LaPmPdSe3 [P21/m] by r2SCAN+rVV10 → enthalpy of formation -1.87 eV per atom
Cs₂N₂S [C2/c, monoclinic] by r2SCAN+rVV10 → enthalpy of formation -0.80 eV per atom